First-principles data

When TlGaPAs (Pmm2) (on the lattice of InGaPAs) is calculated with PBE, the theoretical band gap is 0.00 eV.

We ran LAK on silver cobalt oxide (P63mc) and found that its theoretical band gap is 0.80 eV.

We ran PBEsol on ordered Mg0.5Zn0.5HfO3 (R3) (lattice fixed to that of MgZnGe2O6) and found that its theoretical band gap is 4.40 eV.

When wurtzite boron phosphide (P63mc) is calculated with revPBE+D3(BJ), the theoretical band gap is 0.91 eV. When BP (F-43m) is measured, the band gap is 2.02 eV.

When ordered Al0.75Ga0.25P (P-43m) is calculated with HSE06@PBE, the theoretical band gap is 2.31 eV.

When InGaPAs (I212121) (-1.5% uniaxial strain along [010], other dimensions held) is calculated with HSE06@PBE, the theoretical band gap is 1.18 eV.

We ran GW (G0W0@PBE) on ordered W0.5Mo0.5S1.5Te0.5 (P3m1) and found that its theoretical band gap is 0.95 eV.

When tin carbide (P63mc) is calculated with HSE06@PBE, the theoretical band gap is 1.63 eV.

When InSc2YN4 (I-4m2) (ε_biax = -0.75% in the (001) plane) is calculated with PBEsol, the theoretical band gap is 0.66 eV.

We ran HSE06@PBE on ordered BaHf0.5Zr0.5O3 (P4/mmm) and found that its theoretical band gap is 5.17 eV.

When Ca2OS (P-4m2) is calculated with LDA (VWN), the theoretical band gap is 2.24 eV.

We ran HSE06 on Sc3Al2InN6 (C2/m) (on the lattice of Sc3Al2GaN6) and found that its theoretical band gap is 1.89 eV.

When silver niobium oxide (Cmcm) is calculated with HSE06@PBE, the theoretical band gap is 2.88 eV. As measured, AgNbO3 (phase not stated) has a band gap of 2.8 eV (approximate).

When ordered W0.25Mo0.75Se2 (Pmm2) (ε_biax = +0.75% in the (010) plane) is calculated with HSE06@PBE, the theoretical band gap is 1.30 eV.

We ran r²SCAN on Sn3Ni3Sb (Cm) and found that its theoretical band gap is 0.00 eV.

When ordered PbHf0.5Ti0.5O3 (P4mm) (P4mm starting geometry) is calculated with HSE06, the theoretical band gap is 3.78 eV.

When NbTaV2Si4 (Pmmm) is calculated with PBE, the theoretical band gap is 0.00 eV.

When β-germanium(IV) nitride ((0001)-plane biaxial strain: +1%, cell clamped out of plane) is calculated with PW91, the theoretical band gap is 1.41 eV.

We ran PBE0@PBE on ordered Sn0.25Ge0.25Si0.5O2 (Pmmm) (ε_biax = +2% in the (001) plane) and found that its theoretical band gap is 4.22 eV.

When a two-dimensional structure of SnHfTe4 is calculated with LDA, the theoretical band gap is 0.00 eV.

When Zr2SnMoS8 (P2/m) is calculated with HSE06, the theoretical band gap is 0.00 eV.

When ordered Mg0.25Hg0.375Zn0.375S (P3m1) (ε_biax = +2% in the (0001) plane) is calculated with GLLB-SC, the theoretical band gap is 1.29 eV.

We ran HSE06@PBE on Li5SbO5 (C2/m) (uniaxial strain ε = +3% along [001]) and found that its theoretical band gap is 4.73 eV.

We ran PBE on a two-dimensional structure of zinc gallium selenide and found that its theoretical band gap is 0.34 eV.